| Crystal | Space group | Case | Theory | Remark | Result |
|---|---|---|---|---|---|
| β-Si3N4(0001) with 6.0 NH2 and 6.0 NH per nm² | - | band of the N-C stretch of CH2 bonded to C and N (mixed with the N-C stretch of CH3 bonded to N; the higher in wavenumber of 2 such; one mode per cell) at the reacting site before the step N-Hf(NH2)(NEtMe)2* + NH3 → N-Hf(NH2)2(NEtMe)* + HNEtMe (earlier: Hf(NEtMe)4 binds at N-H and loses NEtMe as HNEtMe, then NH3 replaces the grafted group's NEtMe with NH2, releasing HNEtMe), 1.5 nm² cell | GGA-PBEsol | not checked against measurements | infrared intensity (per cell, field normal to the surface) 13 km/mol |
| H diffusion along the coincidence interface of Cu(111) with N-terminated wurtzite AlN(000-1) | - | matched at 13:9 surface cells, rotated by 13.9°, AlN strained by -2.2% and -2.2% | GGA-PBEsol | the same calculation in r2SCAN missed its lab check; an idealized interface; some host atoms leave their sites in the lowest form; the cell's two interfaces act on each other across the thin layer | activation energy including any defect formation (along [-101]) 0.96 eV; activation energy including any defect formation (along [1-21]) 0.96 eV; activation energy in the easiest direction minus the bulk's 0.55 eV; activation energy in the easiest direction minus the bulk's, plus the segregation energy -0.38 eV |
| HCl/Ge(100) at a coverage of 6.3 HCl per nm², starting from the clean p(2×2) buckled-dimer surface | - | 1.28 nm² cell | r2SCAN+rVV10 | a rebuilt layer, which a real surface needn't reach; this method missed its lab check on level shifts | highest occupied level of the slab's upper half (relative to vacuum) -6.11 eV; lowest unoccupied level of the slab's upper half (relative to vacuum) -4.58 eV |
| orthorhombic Hf0.5Zr0.5O2 between TiN(111) electrodes with 5.6 more O per nm² | - | Ti atom (bonded to 3 N at 2.08 to 2.09 Å and 2 O at 2.17 to 2.28 Å; 3.3 Å from the defect's centre; in the electrode's outer plane that the polarization points towards) at H on O's site (1.9 Å into the orthorhombic Hf0.5Zr0.5O2 from the electrode's outer plane that the polarization points towards) in a stack | r²SCAN | one small model of the interface; the oxide has a head-to-head domain wall | Bader charge of Ti (ground state) 1.43 e |
| zirconium adatom on aluminum (110) | - | - | transition-state theory on RPBE with r2SCAN+rVV10's prefactor | the same calculation in r2SCAN+rVV10 missed its lab check on barriers; the adatom is metastable, as it's lower once it enters or rearranges the surface; the prefactor is assumed, and may be tenfold off | rate per path of exchange with a surface atom (25 °C) 1.1e+11 s⁻¹ |
| 4H-SiC | - | sulfur–hydrogen defect pair (S_C–H_i), 4H polytype, charge +1, on the C site with 4 Si at 1.89 Å | r²SCAN | such values missed their lab check | initial-state C 1s binding-energy shift from the perfect crystal (one atom 4.9 Å from the defect's centre) 0.55 eV |
| cubic Y2O3 | Ia-3 | Ca on Y's site next to Ge on Y's site, charge +2, spin 1, on the Y site with 6 O at a mean 2.28 Å and the Y site with 6 O at a mean 2.28 Å, about C1 symmetry, nucleus: O with 2 Y at 2.24 to 2.29 Å and 1 Ca at 2.38 Å, with the most spin | HSE | - | isotropic ¹⁷O hyperfine coupling a -20.3 MHz; axial ¹⁷O hyperfine coupling b (A∥ = a + 2b) -63.0 MHz; quadrupole coupling eQVzz/h of ¹⁷O -15.6 MHz; field-gradient asymmetry η 0.06; net spin on the atom (in its Voronoi cell) 0.867 electrons; net s spin on the atom (in its PAW sphere) 0.011 electrons |
| α-cristobalite SiO2(101) slab bearing 4.9 single silanols (≡Si-OH) per square nanometer of surface | - | band of the O-H stretch of OH bonded to Si (mixed with the O-H stretch of weakly hydrogen-bonded OH bonded to Si; the lower in wavenumber of 2 such; one mode per cell) at the reacting site before the step La-O-H* + HfCl4 → La-O-HfCl3* + HCl (earlier: LaCp3 binds at O-H and loses Cp as CpH, then H2O replaces the grafted group's Cp with OH, releasing CpH (twice)), 1.6 nm² cell | r2SCAN+rVV10 | other bonds also changed, which the equation doesn't show | mean length of the stretching bonds 0.965 Å; Cartesian force constant between the bond's two atoms (along the bond) 48.8 eV/Å²; share of the named motion in the band 59 % |
| gas-phase reaction Rh(C2H4)2(acac) + CH3CH2I → Rh(C2H4)2(C2H5)(acac)I | - | acac: acetylacetonate | PW6B95-D3(BJ)//ωB97X-D3(BJ) | the same calculation in ωB97M-V missed its lab check on transition metals' reaction enthalpies | reaction enthalpy at 298 K -14.6 kJ/mol |
| vapor-phase ligand metathesis of MoOCl4 with Ga(CH3)3 giving MoO(CH3)Cl3 and Ga(CH3)2Cl | - | - | PBE0-D3(BJ)//ωB97X-D3(BJ) | not checked against measurements | activation enthalpy at 298 K (from separated reactants, singlet path) -6.8 kJ/mol |
| threefold-coordinated Si atom bonded to two Si and one O, close to the Al2O3/Si(001) interface | - | 0.6 Å into the Si from interface 1, the upper (001) face of Si against Al2O3, total charge 0, reaction: Si-H → bare Si + H on a nearby anion | r²SCAN | one path at one site in one model; the products have a lower arrangement; only H's modes are counted; the same calculation in HSE06 missed its lab check | zero-point correction to the forward barrier (with hydrogen) -0.072 eV; zero-point correction to the forward barrier (with deuterium) -0.051 eV; zero-point correction to the reverse barrier (with hydrogen) -0.146 eV; zero-point correction to the reverse barrier (with deuterium) -0.104 eV; zero-point correction to the reaction energy (with hydrogen) 0.074 eV; zero-point correction to the reaction energy (with deuterium) 0.053 eV |
| gaseous SiHMe2Cl | - | name: chlorodimethylsilane | binary-encounter-Bethe (BEB) theory on Hartree-Fock orbitals with an ωB97M-V threshold | not checked against measurements | electron-impact ionization rate coefficient (Maxwellian electrons, kT = 2 eV) 1.8e-16 m³/s; electron-impact ionization rate coefficient (Maxwellian electrons, kT = 3 eV) 1.8e-15 m³/s |